Calculated properties

ωB97M-V/SMD//B3LYP-D4 with no outer waters predicts that the aqueous [Ce(C4H4O6)(OH)(H2O)5] complex (distorted pentagonal bipyramidal, doublet, ligand bound by 1 carboxyl O, protonated at alcohol O ×2; ligand, in any protonation state: L-tartrate) has a Wiberg bond index (WBI) for Ce–O(carboxyl) of 0.40, a WBI of the Ce–O(hydroxide) bond of 0.94, a minimum cerium–water Wiberg bond index of 0.26 and a greatest Ce–Ow Wiberg index among the water ligands of 0.31.